We ran r2SCAN on the (21-31) surface plane of Fe8Al18Si5 in R-3, #148 (non-spin-polarized) (remark: may be polar) and found that its surface energy per unit area is 1.55 J/m^2.
When the (001) surface plane of Ag2GaNbO2(AsO4)2 in Pna21, #33 is calculated with r²SCAN+rVV10, the surface energy per unit area is 0.90 J/m^2.
When the (111) surface of Cs7Cu7O12(O2)2 in Cmcm is calculated with r²SCAN+U (remark: may be polar), the surface energy per unit area is 0.18 J/m^2.
When the (10-1) surface plane of Sr3Ca2YAlSn5O18 in P21/m, #11 is calculated with r2SCAN, the surface energy per unit area is 1.14 J/m^2.
When the (11-23) surface plane of NF3 in R3c, #161 is calculated with r²SCAN+rVV10 (remark: perhaps lowered by a distortion), the surface energy per unit area is 0.07 J/m^2.
When the (111) surface plane of eta-AuSn4 in Ccce, #68 is calculated with r2SCAN, the surface energy per unit area is 0.43 J/m^2.
When the (001) surface plane of (SF3)(BF4) in Cmc21, #36 is calculated with r²SCAN+rVV10, the surface energy per unit area is 0.14 J/m^2.
We ran r2SCAN on the (10-14) surface of MgScS2 in R-3m and found that its surface energy per unit area is 0.56 J/m^2.
When the (11-20) surface plane of Sc4Ti3O12 in R3m, #160 is calculated with r2SCAN, the surface energy per unit area is 1.04 J/m^2.
We ran r2SCAN on the (110) surface plane of CoO2 in Pnnm, #58 and found that its surface energy per unit area is 1.21 J/m^2.
When the (20-21) surface plane of KAu3SnSi2Te6 in P312, #149 is calculated with r²SCAN+rVV10, the surface energy per unit area is 0.40 J/m^2.
When the (100) surface plane of Cs3AsTe3 in P21/c, #14 is calculated with r²SCAN+rVV10, the surface energy per unit area is 0.24 J/m^2.